Simulation summary

V_Si near the SiO2/Si(111) interface, 3.8 Å into the Si from interface 2, at a site bonded to 4 Si by TASK (remark: one site in one model; a nearby site is lower; a lower state of another sort isn't counted; includes a wider rearrangement of the stack; the defect moves or rebonds away from this site; the same calculation in HSE06 missed its lab check) → ε(0/-1) − E_VBM, Si 0.68 eV